DFT results

## substrate-free HfO₂ film 2 cation layers thick, cut parallel to the (110) plane of the tetragonal P42/nmc crystal, orientation given for a 3.6 × 3.6 × 5.2 Å bulk cell, uncapped, in-plane lattice optimized within the film's symmetry, areas referred to the as-cut film
PBEsol in Quantum ESPRESSO on r2SCAN+rVV10 geometries results
remark: not checked against measurements; the film left that phase as it relaxed, and what it became depends on the search
surface excess energy per unit area relative to the parent crystal, averaged over both sides: 2.246 J m-2

## hydroxylated anatase TiO2(001), with 4.7 terminal OH per nm², reaction O-H* + SiMe3(NMe2) → O-SiMe3* + HNMe2 (first ligand exchange), 1.28 nm² cell
r2SCAN+rVV10 results
remark: the saddle covers only a later part of the step
zero-point correction to the activation barrier (from an intermediate): -0.04 eV
zero-point correction to E_TS, with the separated reactants as the zero of energy: -0.01 eV

## Si(001)-(2×1):H surface, apart from the reacting sites, reaction GeCl4(g) → GeCl3* + Cl* (dissociative adsorption) at the two atoms of one dimer (bare Ge and bare Ge), 2.36 nm² simulation cell
transition-state theory on RPBE//r2SCAN+rVV10 results
remark: r2SCAN+rVV10 missed its lab check on barriers
log10(rate/s⁻¹) per free site from the gas at 1 Torr, 400 °C: -2.6
log10(rate/s⁻¹) per free site from the gas at 1 Torr, 600 °C: -1.6
log10(rate/s⁻¹) per free site from the gas at 1 Torr, 800 °C: -0.9
log10(rate/s⁻¹) per free site from the gas at 1 Torr, 1000 °C: -0.4

## amorphous phase of In-Ga-Zn-O with 2:2:1 cation stoichiometry, O atom (bonded to 2 In and 1 Ga; 3.73 Å from the defect) at interstitial H (charge -1; as a hydroxyl; nearest metals Ga at 2.3 Å, In at 2.7 Å, Ga at 2.9 Å, In at 2.9 Å and Ga at 2.9 Å)
r2SCAN meta-GGA results
remark: such values missed their lab check; a learned potential made the glass; metals trap two of the electrons, and in HSE06 such forms are almost never as stable as charge +1
C_Q(¹⁷O): 4.53 MHz
η_Q: 0.51